| Compound | Space group | Case | Method | Remark | N↑ − N↓ in the atom's Voronoi cell [electrons] |
|---|---|---|---|---|---|
| Si | - | complex formed by substitutional selenium and substitutional selenium, charge +1, spin 1/2, about D3d symmetry, nucleus: Si with 4 Si at 2.35 to 2.37 Å, 2.35 Å from the atom with the most spin, mean of 12 alike | PBEsol on HSE06 geometries | probably depends on the cell's size; sensitive to the k-mesh | 0.009 |
| rutile O2Sn | P42/mnm, #136 | tin-site cobalt, charge +1, spin 1, about C2v symmetry, nucleus: Sn with 6 O at 2.03 to 2.28 Å, 3.92 Å from the atom with the most spin, mean of 2 alike | r2SCAN on HSE06 geometries | the ground state is unsure | -0.006 |